First-principles data

With ωB97M-V//r²SCAN+rVV10, we obtain for SiH3Cl adsorbed on amorphous SiO2 with 4.1 OH per nm² (coverage 0.69 per nm², intact) (remark: the same calculation in r2SCAN+rVV10 missed its lab check; one small patch, and a learned potential made the glass; the surface is metastable, as it has a lower form) an adsorption energy (negative if bound) of -0.60 eV.
With ωB97M-V//r²SCAN+rVV10, we obtain for BuOH adsorbed on bare α-MoO3(010) (molecular adsorption, coverage 0.77 nm⁻²) an adsorption energy (negative if bound) of -0.52 eV.
With HSE06-D3//r²SCAN+rVV10, we obtain for EtCOOH adsorbed on hydroxylated monoclinic HfO2(-111), with 2.3 terminal OH and 2.3 bridging OH per nm² (coverage 0.76 per nm², intact) (remark: not checked against measurements; at best metastable, as a reacted form is lower in r2SCAN+rVV10) an adsorption energy (negative if bound) of -1.67 eV.
With rev-vdW-DF2, we obtain for Ta(OMe)5 adsorbed on bare Cu(111) (coverage 0.67 per nm², intact) (remark: the same calculation in r2SCAN+rVV10 missed its lab check; counts from the monomer, though the vapour can be largely dimers) an adsorption energy (negative if bound) of -0.99 eV.
Calculations on C₂H₄/m-ZrO₂(1̄11) (clean surface) (molecular adsorption, coverage 0.75 nm⁻²) with rev-vdW-DF2//r²SCAN+rVV10 yield an adsorption energy (negative if bound) of -0.51 eV.
With rev-vdW-DF2, we obtain for BH3 adsorbed on Mo(110) (remark: this method missed its lab check) an adsorption energy E_ads (negative = bound) of -2.97 eV.
Calculations on BF₃ on amorphous Al₂O₃ with 7.2 OH/nm² (molecular adsorption, coverage 0.90 nm⁻²) with RPBE-D3//r²SCAN+rVV10 (remark: not checked against measurements; one small patch, and a learned potential made the glass; the surface is metastable, as it has a lower form; a bond of the surface opens) yield an adsorption energy (negative if bound) of -1.30 eV.
With RPA@PBEsol//r²SCAN+rVV10, we obtain for aniline adsorbed on Si(111), with one H on each top Si atom (coverage 0.87 per nm², intact) (remark: not checked against measurements) an adsorption energy (negative if bound) of -0.32 eV.